Simulation summary

Compound; Symmetry; System; Functional; Remark; log₁₀ D (D in m²/s) at 100 °C; log₁₀ D (D in m²/s) at 400 °C; log₁₀ D (D in m²/s) at 800 °C; Apparent activation energy of the diffusion coefficient at 400 °C [eV]; log10 of the diffusion pre-exponential factor D0 (m²/s) at 400 °C
purple plague (AuAl2); Fm-3m, #225; diffusion of interstitial P, at the energy minimum P displaces one Au atom and sits on its lattice site; r²SCAN + harmonic transition-state theory; "not checked against measurements; the lowest interstitial has a host atom off its site, which may take a high barrier to reach; in the undisturbed crystal it would dissolve less, bind to vacancies more strongly and perhaps move faster; most of the impurity would be trapped at vacancies, so a measured diffusivity would be lower; reaching this path from the most stable site may cost more"; -21.5; -14.8; -11.7; 1.11; -6.5
Nb4N3; I4/mmm, #139; diffusion of interstitial B, B kicks out N and occupies its site during migration, slowest axis ∥ [001]; PBEsol + harmonic transition-state theory on rescaled r²SCAN geometries and vibrations; "not checked against measurements; a lower path may have been missed"; -71.1; -41.5; -27.7; 4.92; -4.6